Simulation summary

| formula | case | functional | remark | result |
|---|---|---|---|---|
| stack of ZrO2 (monoclinic, (010) orientation) between TiN(001) electrodes with its oxygen content raised by 5.5 atoms/nm² | Zr atom (bonded to 7 O at 2.08 to 2.34 Å; 2.6 Å from the defect's centre; 2.9 Å into the monoclinic ZrO2(010) from the electrode's outer plane) at interstitial H (2.0 Å into the monoclinic ZrO2(010) from the electrode's outer plane) in a stack | LAK ΔSCF on r²SCAN geometries | atoms' shifts narrowly missed their lab check; one small model of the interface; without the defect, a final state screened by an electron from the metal, up to 1 eV under the poorly screened one; a final state screened by an electron from the metal, up to 1 eV under the poorly screened one | EB(Zr 3d, with defect) − EB(Zr 3d, same atom without defect) 0.03 eV |
| cation-codoped polar orthorhombic ZrO2 containing In (6.25% of cation sites) and Ta (6.25% of cation sites) | zero stress, single Zr28In2Ta2O64 SQS, single domain, axis 1 ∥ long axis, axis 3 ∥ P (fluorite reference) | HSE | not checked against measurements | elastic constant C44 88 GPa; elastic constant C55 77 GPa; elastic constant C66 117 GPa |